Simulation summary

Calculations on Ni(CH2CHCH2)2 adsorbed on Al/Ni-terminated NiAl(110) precovered with 22.4 Ni per nm² (0.94 nm² cell) with rev-vdW-DF2 (remark: the surface itself rearranges; the layer rearranges into a higher form than its reference, and a lower one may exist; an adsorbed state may be short-lived) yield a d_min(Ni_ads-Ni_surf) of 2.38 Å, a minimum bond length from adsorbed-species carbon to surface nickel of 1.95 Å, a maximum Ni-C bond length within the adsorbate of 2.23 Å and a longest C-C bond length in the adsorbate of 1.45 Å.